Computed values

Within r2SCAN, the recoil ejection of TiO2 from the surface of initially bare TiN(100), then modified (N replaced by 2 O: 1.4 per nm²) (kick along the outward normal to the group TiO2 as a whole with ligands that it shared with its neighbours, which has 4 Ti-N and 4 O-Ti bonds to the surface and whose Ti lies 1.65 Å below the highest atom, 0.71 nm² cell at 0 K) is found to have a mean length of its Ti–N bonds with the surface prior to the kick of 2.28 Å, a mean length of its O–Ti bonds with the surface prior to the kick of 2.20 Å, a mean Ti-O bond length within the group before the kick of 1.94 Å, a summed Bader atomic charges of the moiety before the momentum kick of -0.38 e, a pre-kick Bader charge of the kicked Ti of 1.96 e and a pre-recoil average Bader net charge of the nitrogen atoms bonded to it of -1.70 e.